According to DFT-HSE06, VCoSi (P63mc, No. 186) has a computed band gap of 0.00 eV. According to PBEsol+U, NaZn2GaO4 (I-42m) has a hole mass (harmonic mean over directions) of 0.694 m_e, a shear modulus (Hill average) of 35.49 GPa, a Young's modulus (Hill average) of 96.54 GPa, an elastic constant C11 of 162.9 GPa, an elastic constant C12 of 99.42 GPa and an elastic constant C13 of 106.1 GPa. According to PBEsol+SOC, NaVI3 (P63/mmc) (remark: not the ground state) has a net moment of 0.60 μB/atom. At the PET-OMAD-S (machine-learned potential) level, magnesium boronitride (P4/mmm, No. 123) (+1.2% shear deformation between [110] and [001]) shows an energy relative to the unstrained cell of 0.191 meV/atom and a shear stress of 0.468 GPa. At the DFT-PBEsol level, SrPbV2O8 (P-3) (remark: doubtful: two programs disagree under PBEsol) shows a hole mass (harmonic mean over directions) of 2.270 m_e, a Young's modulus (Hill average) of 26.62 GPa, an elastic constant C11 of 34.85 GPa, an elastic constant C12 of -18.74 GPa, a Poisson's ratio (Hill average) of 0.182 and a longitudinal speed of sound in a polycrystal of 2.529 km/s. According to EAM (force field), Zr8Pt2AgAu (I4/mmm, No. 139) ((100) in-plane biaxial strain of -2.4%) has a lowest optical phonon at the zone centre (negative if imaginary) of 43.74 cm⁻¹. At the DFT-HSE06 level, Sc3BiAs4O16 (P2, No. 3) shows an energy of formation of -2.02 eV/atom. At the B1WC level, InAuI2 (C2/m, No. 12) shows a computed smallest direct gap of 1.624 eV. According to optB88-vdW, MgZr3N (Pmmm) (-3.6% biaxial strain in the (100) plane) has a density of states within about 0.2 eV of the Fermi level of 0.545 states/eV per atom. At the DFT-r2SCAN level, SnPt3Ge2 (P6/mmm, No. 191) shows a density of 12.45 g/cm³, a mean distance to the nearest neighbour of 2.602 Å, a lattice constant a of 5.925 Å, a lattice constant c of 3.727 Å and a mean distance from the Pt site to its 10 nearest neighbours of 2.789 Å. According to r2SCAN0, BaBeSbH (P3m1, No. 156) has a computed band gap of 2.70 eV. At the DFT-PBEsol level, KLiO (I4/mmm, No. 139) shows an energy of formation of -1.38 eV/atom. At the r2SCAN+D3(BJ) level, LaAuS2O (P21, No. 4) shows a computed band gap of 1.39 eV. At the DFT-HSE06 level, HfSH2 (R3m) (on the lattice of HfSeH2) shows a lowest optical phonon at the zone centre (negative if imaginary) of 232.6 cm⁻¹. At the SevenNet-0 (machine-learned potential) level, ordered Hf0.5Ti1.5CN (P4/mmm, No. 123) shows a lowest optical phonon at the zone centre (negative if imaginary) of 138.1 cm⁻¹. At the LAK level, SrTiPt2Ga (I-4m2, No. 119) shows a volume of 20.8 Å³/atom. At the rVV10 level, TiMo3Se2Te6 (P3m1, No. 156) ([1-100] axis strained uniaxially by -1%) shows a computed band gap of 0.00 eV. At the r2SCAN+D4 level, AlB2-type MgB2 (P6/mmm) shows a density of states within about 0.4 eV of the Fermi level of 0.218 states/eV per atom. According to DFT-PBEsol, ordered Ag2ZnSiSe2.5S1.5 (P1, No. 1) has a mean electron mass of 0.14 m_e. According to BEEF-vdW, Sc2RuP (Amm2, No. 38) has a computed band gap of 0.00 eV. At the r2SCAN+rVV10 level, ScTiO (P4/nmm, No. 129) shows a density of states within about 0.2 eV of the Fermi level of 0.703 states/eV per atom. At the DFT (LDA) level, ScCo2ZnGe2 (P-3m1, No. 164) shows an energy of formation of -0.52 eV/atom. According to DFT-PBEsol, InGa5P6 (P-4m2, No. 115) has a volume of 20.9 Å³/atom. According to DFT-r2SCAN, Ca4CdTe5 (I4/mmm, No. 139) has an energy of formation of -1.60 eV/atom.